When NbTiN2 [P-6m2] (on the lattice of HfTiN2) is calculated with DFT-PBEsol, the resistivity times mean free path, ρλ (in the basal plane) is 14.70 10⁻¹⁶ Ω m² and the resistivity times mean free path, ρλ (along c) is 5.239 10⁻¹⁶ Ω m². We ran DFT-PBEsol on D022 tantalum trialuminide (on the lattice of TaGa3) and found that its resistivity times mean free path, ρλ (in the basal plane) is 53.08 10⁻¹⁶ Ω m² and its resistivity times mean free path, ρλ (along c) is 36.60 10⁻¹⁶ Ω m². When hcp Y [P63/mmc] is calculated with DFT-PBE, the resistivity times mean free path, ρλ (in the basal plane) is 15.16 10⁻¹⁶ Ω m² and the resistivity times mean free path, ρλ (along c) is 6.369 10⁻¹⁶ Ω m². We ran DFT-PBEsol on epsilon-HfH2 [I4/mmm] and found that its resistivity times mean free path, ρλ (in the basal plane) is 19.52 10⁻¹⁶ Ω m² and its resistivity times mean free path, ρλ (along c) is 17.92 10⁻¹⁶ Ω m². When IrTe2 [P-3m1] is calculated with rev-vdW-DF2, the resistivity times mean free path, ρλ (in the basal plane) is 11.08 10⁻¹⁶ Ω m² and the resistivity times mean free path, ρλ (along c) is 19.61 10⁻¹⁶ Ω m². When NbVC2 [R3m] is calculated with DFT-PBEsol, the resistivity times mean free path, ρλ (in the basal plane) is 9.977 10⁻¹⁶ Ω m² and the resistivity times mean free path, ρλ (along c) is 13.39 10⁻¹⁶ Ω m². We ran DFT-PBE on δ′-niobium mononitride (at 10 GPa) and found that its resistivity times mean free path, ρλ (in the basal plane) is 24.60 10⁻¹⁶ Ω m² and its resistivity times mean free path, ρλ (along c) is 16.53 10⁻¹⁶ Ω m². When hcp strontium [P63/mmc] is calculated with DFT-PBE, the resistivity times mean free path, ρλ (in the basal plane) is 40.23 10⁻¹⁶ Ω m² and the resistivity times mean free path, ρλ (along c) is 18.61 10⁻¹⁶ Ω m². When PtCu [R-3m] is calculated with DFT-PBE, the resistivity times mean free path, ρλ (in the basal plane) is 6.925 10⁻¹⁶ Ω m² and the resistivity times mean free path, ρλ (along c) is 13.32 10⁻¹⁶ Ω m². We ran DFT-PBEsol on RuIr [R-3m] and found that its resistivity times mean free path, ρλ (in the basal plane) is 3.897 10⁻¹⁶ Ω m² and its resistivity times mean free path, ρλ (along c) is 4.378 10⁻¹⁶ Ω m². We ran DFT-PBEsol on D022 VNi3 [I4/mmm] and found that its resistivity times mean free path, ρλ (in the basal plane) is 11.65 10⁻¹⁶ Ω m² and its resistivity times mean free path, ρλ (along c) is 11.59 10⁻¹⁶ Ω m². When tantalum diselenide [R-3m] is calculated with PBE+D3(BJ), the resistivity times mean free path, ρλ (in the basal plane) is 10.61 10⁻¹⁶ Ω m² and the resistivity times mean free path, ρλ (along c) is 39.89 10⁻¹⁶ Ω m².